Computed values

Hf2Fe (Fd-3m) by DFT (r2SCAN) -> nearest-neighbour Hf–Fe distance 2.65 Å
TaNb2V (P4/mmm, #123) by DFT (r2SCAN) -> nearest-neighbour Nb–V distance 2.79 Å, nearest-neighbour Ta–Nb distance 2.85 Å
WPt6Ga (P4/mmm, #123) by DFT (r2SCAN) -> closest Pt–Pt contact distance 2.75 Å, nearest-neighbour W–Pt distance 2.75 Å, nearest-neighbour Pt–Ga distance 2.77 Å
Rb2EuI4 (Pbam, #55) by r²SCAN+rVV10 -> nearest-neighbour Eu–I distance 3.20 Å, nearest-neighbour Rb–I distance 3.59 Å
TiVSi (Pnma, #62) by DFT (r2SCAN) -> nearest-neighbour V–Si distance 2.44 Å, nearest-neighbour Ti–Si distance 2.59 Å
Ba2SrMgIn2 (Pmc21, #26) by DFT (r2SCAN) -> nearest-neighbour Mg–In distance 3.07 Å, nearest-neighbour Ba–In distance 3.46 Å, nearest-neighbour Sr–In distance 3.48 Å
Ta12Sn3Bi (Pmmm) by DFT (r2SCAN) -> closest Ta–Ta contact distance 2.63 Å, nearest-neighbour Ta–Sn distance 2.94 Å, nearest-neighbour Ta–Bi distance 2.97 Å
Na2ZnSiO4 (Pna21, #33) by DFT (r2SCAN) -> nearest-neighbour Si–O distance 1.63 Å, nearest-neighbour Zn–O distance 1.93 Å, nearest-neighbour Na–O distance 2.23 Å
Na3CrPu3S8 (R-3m, #166) by DFT (r2SCAN) -> nearest-neighbour Cr–S distance 2.49 Å, nearest-neighbour Pu–S distance 2.76 Å, nearest-neighbour Na–S distance 2.88 Å
YPt4B (P6/mmm, #191) by DFT (r2SCAN) -> nearest-neighbour Pt–B distance 2.18 Å, closest Pt–Pt contact distance 2.70 Å, nearest-neighbour Y–Pt distance 3.10 Å
K3Ca2SnCl9 (P-3m1, #164) by r²SCAN+rVV10 -> nearest-neighbour Ca–Cl distance 2.64 Å, nearest-neighbour Sn–Cl distance 2.78 Å, nearest-neighbour K–Cl distance 3.39 Å
La3AgGa2 (P4/mmm, #123) by DFT (r2SCAN) -> nearest-neighbour La–Ga distance 3.20 Å, nearest-neighbour La–Ag distance 3.33 Å